formula & system & theory & remark & result \\
\hline
tetragonal (P42/nmc) ZrO2 with Mg on 3.12% of the cation sites and compensating vacancies on 1.56% of the O sites & clamped to the polar phase's (111) plane at -2% biaxial strain, in its own lowest orientation, one quasi-random Zr31MgO63 cell & r2SCAN+rVV10 & - & mean Bader charge of Mg 1.77 e; mean Bader charge of Zr 2.69 e; mean Bader charge of O -1.35 e \\
atomic N adsorbed on amorphous SiO2 with 4.1 Si-CH3 per nm² & coverage 0.69 per nm², reacted: CH3N (with CH3 from the surface, on Si) & rev-vdW-DF2//r2SCAN+rVV10 & not checked against measurements; one small patch, and a learned potential made the glass; other products may be lower & reactive adsorption energy from the gas (negative if exothermic) -3.85 eV \\
Cl on O's site in amorphous In-Ga-Zn oxide (In:Ga:Zn = 1:3:2) & at an O site originally bonded to Ga at 1.82 Å, Zn at 1.99 Å, Zn at 2.00 Å, Zn at 2.02 Å, Fermi level at the conduction band minimum, against ½Cl2 and ½O2 & HSE06 & a learned potential made the glass; not checked against measurements; one site in one model & formation energy (charge +1) 2.55 eV \\
underdense amorphous InGaZnO$_4$ of density 4.75 g/cm³ & O atom (bonded to 2 In and 2 Zn; 3.93 Å from the defect) at an O vacancy (charge 0; the missing O was bonded to 3 In; nearest metals In at 1.8 Å, In at 1.9 Å, In at 2.3 Å, Ga at 3.2 Å and Zn at 3.6 Å) & r2SCAN & not checked against measurements; a learned potential made the glass; with the core hole its sign may differ & initial-state O 1s binding-energy shift (relative to its element's mean in the defect-free film) -0.25 eV; initial-state O 1s binding-energy shift (relative to the same atom without the defect) -0.06 eV \\
vacuum-separated Hf$_{0.5}$Zr$_{0.5}$O$_2$ (101) slab containing 6 cation planes and constructed from the non-centrosymmetric orthorhombic structure (space group Pca2_1) & polar axis c, Hf and Zr in alternate planes, with 3 H2O taken up on each face and 1 × (H⁺ taken off on the positive face and H⁺ added on the negative face) per 37 Å² cell & one-shot HSE06 on r2SCAN+rVV10 orbitals and geometries & not checked against measurements; sensitive to the arrangement of H; the k-mesh can miss a band edge & ionisation energy (polarization's positive face) 7.61 eV; ionisation energy (polarization's negative face) 6.36 eV; electron affinity (polarization's positive face) 2.05 eV; electron affinity (polarization's negative face) 0.79 eV; computed band gap (counting any surface states) 5.57 eV \\
clean (111) surface of iridium & C atom (bonded to 3 H and C; one of 2 alike) of intact adsorbed AlMe2(OiPr), coverage 0.98 per nm² & r2SCAN ΔSCF on r2SCAN+rVV10 geometries & not checked against measurements; partly dissociated, with a bond stretched by over 18% & core-level C 1s binding-energy shift (relative to C bonded to 3 H and C in gaseous AlMe2(OiPr), after adding the adsorbate-free surface's work function) -0.42 eV; initial-state part of the C 1s shift (relative to C bonded to 3 H and C in gaseous AlMe2(OiPr), after adding the adsorbate-free surface's work function) 1.36 eV; final-state (screening) part of the C 1s shift (relative to C bonded to 3 H and C in gaseous AlMe2(OiPr), after adding the adsorbate-free surface's work function) -1.78 eV \\
Al(CH3CH(CH2)CH3)2(EtCp) adsorbed on Al/Ni-terminated NiAl(110) & - & detailed balance with unit sticking on r2SCAN+rVV10//rev-vdW-DF2 & the same calculation in rev-vdW-DF2 missed its lab check on binding energies; some starts fell apart, so it may be short-lived & log10 of the desorption rate constant in s⁻¹ (200 °C) 5.5; log10 of the desorption rate constant in s⁻¹ (300 °C) 7.9; log10 of the desorption rate constant in s⁻¹ (400 °C) 9.5 \\
octafluorocyclobutane adsorbed on bare bixbyite In2O3(111) & coverage 0.56 per nm², intact & HSE06-D3//r2SCAN+rVV10 & not checked against measurements & adsorption energy (negative if bound) -0.47 eV \\